First-principles data

Crystal	Space group	System	Theory	Remark	Result
WTaAs₂	#14	2 + 2 superlattice	rSCAN	-	computed E_gap 0.00 eV
YSiGe	I-4m2	1 + 1 superlattice	HSE12s	-	computed E_gap 0.00 eV
ordered ZnSn₀.₅Ge₀.₅As₂	#82	1 + 1 superlattice	SCAN	doubtful: the gap is so narrow that the bands may be inverted	me* 0.02 mₑ
RuFeN₄	#18	2 + 2 superlattice	PET-OMat-S (machine-learned potential)	-	GH 172.0 GPa; Hill Young's modulus EH 427.1 GPa; Hill-averaged Poisson ratio 0.241; longitudinal acoustic velocity (polycrystalline average) 8.486 km/s; transverse sound velocity vt of the polycrystalline aggregate 4.954 km/s; Debye temperature (elastic) 804.4 K